Simulation summary

| compound | space group | case | theory | remark | result |
|---|---|---|---|---|---|
| cubic Al3Rh4Ge | No. 229 | - | r²SCAN | - | ΔEf -0.91 eV per atom |
| monoclinic Sr4PNI2 | No. 10 | - | r2SCAN+rVV10 | - | ΔEf -1.47 eV per atom |
| GaAs, doped with 10^19 cm⁻³ Be, grown at 875 °C with anion share 0.45 | - | - | HSE (33% exact exchange) defect energies in mass action | in holes, at the solubility limit | log₁₀ of the upper limit on doping in cm⁻³ 19.97 |
| C15 Laves phase Pt2Ba | - | (111) surface plane, another termination | GGA-PBE | - | E_surf 0.84 J/m^2 |
| Rb2SeCl6 | Fm-3m | - | r2SCAN+rVV10 | - | net magnetization 0.00 μB/atom |
| 20 µm of 3C-SiC, doped to 4e15 cm⁻³ | - | - | VASP (mBJ) | - | breakdown voltage 1280 V; peak electric field at breakdown 1.34 MV/cm; field for an electron ionization rate of 10⁴ cm⁻¹ 1.52 MV/cm |
| orthorhombic Ni4La3 | No. 71 | - | r²SCAN | - | net magnetization 0.00 μB/atom |
| Rb4PbO4 | P-1 | - | r²SCAN | - | ΔEf -1.36 eV per atom |
| GaN: the GaN(10−10) surface with 2 Cl and 1 H added, structure e16964 | - | - | Our DFT code (PBEsol) | - | energy change from the start -0.54 eV |
| Mg(fluoropyrazine)(triazine)ZrF6 at −1% strain | - | - | r2SCAN-D4 | - | energy released on binding CO2 63.3 kJ/mol; energy released on binding C2H2 61.9 kJ/mol; xenon binding strength 33.9 kJ/mol |
| negatively charged NV center with a back tin atom in cubic SiC strained by (+2%, −2%, 0%) | - | - | Our DFT code (PBE, 216 sites) | - | axial zero-field splitting 960.3 MHz; E 28.5 MHz |
| Cu2Zn2S3 | P-6m2 | - | r²SCAN | - | average volume per atom 19.4 Å³ per atom |